When hydrolysis of the Si–O bond in the SiO2 cluster model Si(OSiH3)2F-OSiH3 by H2O in aqueous solution (associative mechanism, in pure water, 3 extra water molecules treated explicitly) is calculated with PBE0-D3(BJ)/SMD//B3LYP-D4 (remark: this method missed its lab check), the Gibbs free energy of the fourth intermediate (adduct) relative to the separated reactants at 25 °C is 52.6 kJ mol⁻¹.